Ir3Ag3Sb2 (space group P4mm) / DFT-PBEsol / formation energy 0.19 eV per atom